| Crystal | Case | Theory | Remark | ⁷¹Ga quadrupolar coupling constant C_Q [MHz] |
|---|---|---|---|---|
| InGaZnO4 (amorphous, low density, 5.24 g/cm³) | Ga atom (bonded to 4 O; 3.15 Å from the defect) at an O vacancy holding one H (charge -1; as H on metal; the missing O was bonded to 2 In and 1 Ga; nearest metals Ga at 1.8 Å, In at 2.2 Å, In at 2.5 Å, Ga at 3.2 Å and In at 3.5 Å) | HSE06 on r2SCAN geometries | such values missed their lab check; a learned potential made the glass; metals trap two of the electrons, and in HSE06 such forms are almost never as stable as charge +1; includes a lasting rearrangement of the glass | -18.0 |